First-principles data

Cr3SiP in Cmcm by SevenNet-0 (machine-learned potential) => bulk elastic modulus 200 GPa
Nb3Ni2 in P63/mmc, constrained to the Nb3Pt2 lattice by PBEsol => bulk elastic modulus 84 GPa
Li5HF4 in R-3m by PET-MAD-S 1.6+D3(BJ) (machine-learned potential) => bulk elastic modulus 67 GPa
Au3Cu2 in R-3m by PBEsol => bulk elastic modulus 169 GPa
K6AsBi in P-6m2 by PBEsol => bulk elastic modulus 13 GPa
MgLa2 in I4/mmm by HSE06 => bulk elastic modulus 27 GPa
Pb2CdSn2S5 in R-3m by PET-OMat-S (machine-learned potential) => bulk elastic modulus 55 GPa
Li2CdSiS3Te in Cm by PET-MAD-S 1.6 (machine-learned potential) => bulk elastic modulus 40 GPa